formula; symmetry; system; method; remark; result
WMo; Fd-3m; (1 1 1) surface plane, 10.9 Å thin film; LDA; -; work function 3.92 eV
Sc3HfC2Sb2; P3m1; zirconium on the scandium site (Zr_Sc) (site 2 of 3), site fraction 1/12; r2SCAN+SOC; -; density of states within about 0.4 eV of the Fermi level 0.443 states/eV per atom
TaWS2Se2; -; neutral sulfur vacancy (V_S) (next to 2 Ta and 1 W) in a sheet, 36-site supercell, all Δμ = 0 relative to the elemental phases; MS-PBEl; doubtful: it includes the strain energy of another functional's geometry; defect formation energy 2.82 eV
Mg5MnPt6; Immm; -; r2SCAN; -; "density of states within about 0.4 eV of the Fermi level 0.228 states/eV per atom; spin polarisation near the Fermi level -4.03 %; largest spin moment on one atom 4.208 μB"
Rb3Mn2Br7; I4/mmm; neutral bromine vacancy (V_Br) (site 1 of 3), 24-atom supercell; r2SCAN+rVV10; "not the ground state; doubtful: the moment doesn't fit the electron count, so bands are partly filled on this k-mesh"; "net spin moment of the cell 19.22 μB; largest spin moment on one atom 4.457 μB"
Sr2RhPtN; P4/mmm; -; PBEsol; -; density of states within about 0.4 eV of the Fermi level 0.412 states/eV per atom
HfZr3Ti2S4Se8; P1; -; HSE06+D3(BJ); doubtful: it includes the strain energy of another functional's geometry; energy of mixing from Hf2TiS2Se4 and Zr2TiS2Se4 in the C2/m structure 0.127 meV/atom
Sc2S; P63mc; neutral Sc vacancy (site 2 of 2), 24-atom cell; vdW-DF3-opt1; -; density of states within about 0.4 eV of the Fermi level 0.972 states/eV per atom